According to r²SCAN+rVV10, polar Pca2₁ orthorhombic ZrO2 (stress-free, uniform polarization reversal with the polar and spacer layers swapping roles) (remark: the band's highest image may be no saddle; another path to the same state is lower) has a V/N_cation at the transition state of 36.85 Å^3 and a computed band gap Eg (at the transition state) of 5.1 eV.
At the r²SCAN+rVV10 level, ZrO2, tetragonal, S.G. P42/nmc, 12.5% of cation sites occupied by Ce (stress-free, one quasi-random Zr28Ce4O64 cell) shows a V per cation of 34.37 Å^3.
According to r²SCAN+rVV10, antipolar orthorhombic (Pbca) HfO2 with Y on 3.12% of the cation sites and Ta on 3.12% of the cation sites (stress-free, one quasi-random Hf30YTaO64 cell) has a V per cation of 32.97 Å^3.
At the r²SCAN+rVV10 level, wurtzite AlN with Mg on 6.25% of the cation sites and W on 2.08% of the cation sites (stress-free, one quasi-random Al44Mg3WN48 cell) shows a V per cation of 21.14 Å^3, a c/a lattice parameter ratio of 1.593 and an average internal parameter u of 0.3832.
According to r²SCAN+rVV10, O-substituted wurtzite AlN (anion-site fraction 6.25%) with compensating cation vacancies (cation-site fraction 2.08%) ((0001) film at -1% biaxial strain, Al47N45O3 cell) has a V per cation of 20.40 Å^3, a c/a lattice parameter ratio of 1.624, an average internal parameter u of 0.3796 and a mean in-plane stress (tensile positive) of -4.9 GPa.
At the r²SCAN+rVV10 level, tetragonal (P42/nmc) Hf0.5Zr0.5O2 with Y on 6.25% of the cation sites and compensating vacancies on 1.56% of the O sites (clamped to the polar phase's (001) plane at +1% biaxial strain, in its own lowest orientation, one quasi-random Hf15Zr15Y2O63 cell) (remark: the tetragonal cell is distorted, and is tetragonal only on average) shows a V per cation of 34.41 Å^3 and a mean in-plane stress (tensile positive) of 4.6 GPa.
According to r²SCAN+rVV10, Pca21 Sr:ZrO2 (6.25% Sr on the cation sublattice, 3.12% compensating V_O on the O sublattice, dopants filling adjacent (001) cation planes in sequence) (stress-free, Zr30Sr2O62 cell, uniform polarization reversal with the polar and spacer layers swapping roles) has a V/N_cation at the transition state of 34.60 Å^3 and a computed band gap Eg (at the transition state) of 3.6 eV.
At the r²SCAN+rVV10 level, wurtzite Al0.67Sc0.33N with Be on 4.17% of the cation sites and O on 4.17% of the anion sites (stress-free, one quasi-random Al30Sc16Be2N46O2 cell, uniform polarization reversal through the layered hexagonal structure) shows a V/N_cation at the transition state of 21.80 Å^3, an axial ratio c/a at the transition state of 1.274 and a computed band gap Eg (at the transition state) of 2.0 eV.
At the r²SCAN+rVV10 level, tetragonal (P42/nmc) Hf0.5Zr0.5O2 with Sr on 3.12% of the cation sites and compensating vacancies on 1.56% of the O sites (clamped to the polar phase's (001) plane at +1% biaxial strain, in its own lowest orientation, one quasi-random Zr16Hf15SrO63 cell) (remark: the tetragonal cell is distorted, and is tetragonal only on average) shows a V per cation of 34.40 Å^3 and a mean in-plane stress (tensile positive) of 2.1 GPa.
At the r²SCAN+rVV10 level, polar o-Hf0.5Zr0.5O2 co-doped on the cation sublattice with Al (12.5%) and Ta (12.5%) (stress-free, one quasi-random Hf12Zr12Al4Ta4O64 cell, lowest unconstrained path found for polarization reversal in 32 formula units) (remark: the saddle is unconfirmed) shows a V/N_cation at the transition state of 34.12 Å^3 and a computed band gap Eg (at the transition state) of 4.3 eV.
According to r²SCAN+rVV10, polar orthorhombic Hf0.5Zr0.5O2 (space group 29) with cation-site Al at 6.25% and compensating O vacancies on 1.56% of the O sublattice (stress-free, one quasi-random Hf15Zr15Al2O63 cell, uniform polarization reversal through the tetragonal structure) (remark: the tetragonal structure is distorted) has a V/N_cation at the transition state of 33.45 Å^3 and a computed band gap Eg (at the transition state) of 4.0 eV.
According to r²SCAN+rVV10, Al0.75Sc0.25N (wurtzite), Si content 6.25% of cation sites, compensating cation vacancies 2.08% of cation sites ((0001) film at 0% biaxial strain, one quasi-random Al32Sc12Si3N48 cell) has a V per cation of 22.31 Å^3, a c/a lattice parameter ratio of 1.554, an average internal parameter u of 0.3927 and a mean in-plane stress (tensile positive) of 0.0 GPa.
According to r²SCAN+rVV10, wurtzite AlN with Zn on 12.5% of the cation sites and Si on 12.5% of the cation sites (stress-free, one quasi-random Al36Zn6Si6N48 cell) has a V per cation of 20.78 Å^3, a c/a lattice parameter ratio of 1.611 and an average internal parameter u of 0.3801.
At the r²SCAN+rVV10 level, wurtzite Zn0.67Mg0.33O with Be on 8.33% of the cation sites (stress-free, one quasi-random Zn28Mg16Be4O48 cell, uniform polarization reversal through the layered hexagonal structure) shows a V/N_cation at the transition state of 21.57 Å^3, an axial ratio c/a at the transition state of 1.303 and a computed band gap Eg (at the transition state) of 2.2 eV.
According to r²SCAN+rVV10, polar orthorhombic (Pca21) ZrO2 with Al on 6.25% of the cation sites, Si on 3.12% of the cation sites and compensating vacancies on 1.56% of the O sites (stress-free, one quasi-random Zr29Al2SiO63 cell) (remark: the polar phase is strongly distorted) has a V per cation of 33.36 Å^3 and an average anion off-centering along the polar direction, relative to the fluorite sites of 0.181 Å.
At the r²SCAN+rVV10 level, yttrium- and scandium-doped Pca2_1 ZrO2 with the two dopants on 3.12% and 3.12% of the cation sites respectively and 1.56% of the O sites vacant for charge compensation (stress-free, one quasi-random Zr30YScO63 cell, uniform polarization reversal with oxygen crossing the cation planes, through Pbcm) shows a V/N_cation at the transition state of 33.35 Å^3 and a computed band gap Eg (at the transition state) of 3.7 eV.